Simulation summary

1. gas-phase reaction WFCl5 → WCl5 + F: CCSD(T)//PBE0-D3(BJ) (remark: spin-orbit coupling is treated only roughly) BDE_298 358.8 kJ/mol
2. gas-phase reaction Ca(allyl)2 → Ca(allyl) + allyl: ωB97M-V//PBE0-D3(BJ) (remark: not checked against measurements) BDE_298 259.5 kJ/mol, G(products) − G(reactants) at 298 K and 1 bar 209 kJ/mol, G(products) − G(reactants) at 500 K and 1 bar 173 kJ/mol, G(products) − G(reactants) at 700 K and 1 bar 137 kJ/mol
3. the gas-phase reaction MoCl3(OH)2 → MoCl2(OH)2 + Cl: CCSD(T)//PBE0-D3(BJ) BDE_298 236.1 kJ/mol
4. gas-phase reaction LaCp2Cl → LaCp2 + Cl: CCSD(T)//PBE0-D3(BJ) (remark: not checked against measurements; a large T1 diagnostic) BDE_298 523.9 kJ/mol
5. gas-phase reaction AlMeCl2(NHMe2) → AlMeCl2 + HNMe2: ωB97M-V//PBE0-D3(BJ) (remark: this method missed its lab check) BDE_298 155.7 kJ/mol, G(products) − G(reactants) at 298 K and 1 bar 105 kJ/mol, G(products) − G(reactants) at 500 K and 1 bar 71 kJ/mol, G(products) − G(reactants) at 700 K and 1 bar 37 kJ/mol
6. gas-phase reaction PMe2(NEtMe) → PMe2 + NEtMe: CCSD(T)//PBE0-D3(BJ) (remark: not checked against measurements) BDE_298 291.2 kJ/mol
7. the gas-phase reaction SiF4(C2H4) → SiF4 + C2H4: r2SCAN-D4//PBE0-D3(BJ) (remark: not checked against measurements; a ligand is only loosely held) BDE_298 6.7 kJ/mol
8. gas-phase reaction SnCl3(OAc) → SnCl3 + OAc: ωB97M-V//PBE0-D3(BJ) (remark: not checked against measurements) BDE_298 359.8 kJ/mol, G(products) − G(reactants) at 298 K and 1 bar 303 kJ/mol, G(products) − G(reactants) at 500 K and 1 bar 263 kJ/mol, G(products) − G(reactants) at 700 K and 1 bar 224 kJ/mol
9. gas-phase reaction InMe2(OMe) → InMe(OMe) + Me: ωB97M-V//PBE0-D3(BJ) (remark: not checked against measurements) BDE_298 265.0 kJ/mol, G(products) − G(reactants) at 298 K and 1 bar 217 kJ/mol, G(products) − G(reactants) at 500 K and 1 bar 183 kJ/mol, G(products) − G(reactants) at 700 K and 1 bar 150 kJ/mol
10. gas-phase reaction Hf(NMe2)3(dmae) → Hf(NMe2)3 + dmae, dmae: 2-dimethylaminoethoxo: ωB97M-V//PBE0-D3(BJ) (remark: not checked against measurements) BDE_298 546.4 kJ/mol, G(products) − G(reactants) at 298 K and 1 bar 480 kJ/mol, G(products) − G(reactants) at 500 K and 1 bar 434 kJ/mol, G(products) − G(reactants) at 700 K and 1 bar 388 kJ/mol
11. gas-phase reaction BiI2 → BiI + I: ωB97M(2)//PBE0-D3(BJ) (remark: not checked against measurements; spin-orbit coupling is treated only roughly) BDE_298 156.5 kJ/mol
12. the gas-phase reaction GaF2(OH) → GaF(OH) + F: ωB97M(2)//PBE0-D3(BJ) (remark: not checked against measurements) BDE_298 508.3 kJ/mol